Simulation summary

We ran HISS on a Si dangling bond back-bonded to three Si atoms near the Si2N2O/Si(001) interface (1.0 Å into the Si from interface 2, total charge 0, reaction: Si-H + HF → Si-F + H2) (remark: one path at one site in one model; the bonds that change differ from those named; not checked against measurements) and found that its initial-state energy relative to the isolated neutral passivated site and gas-phase HF is 0.64 eV, its ETS − [E(neutral passivated site) + E(HF, gas)] is 2.36 eV, its product-state energy referenced to the isolated neutral passivated defect and gaseous HF is 0.10 eV and its reaction energy for infinitely separated reactants and products is -0.67 eV.